A Ga atom (neighbours O at 1.82, 1.84 and 1.88 Å; H at 1.73 Å; nearest metal Zn at 2.96 Å; 1.7 Å from the defect) at an O vacancy holding one H (charge +1; as H on metal; the missing O was bonded to 2 Ga and 1 Zn; nearest metals Ga at 1.7 Å, Ga at 1.9 Å, Zn at 2.3 Å, Ga at 3.6 Å and In at 3.8 Å) in low-density a-InGaZnO$_{4}$ (ρ = 4.75 g/cm³) was studied in HSE06 on r2SCAN geometries (remark: such values missed their lab check; a learned potential made the glass), where its nuclear quadrupole coupling constant C_Q of ⁷¹Ga equals 22.7 MHz and its electric field gradient asymmetry parameter equals 0.35.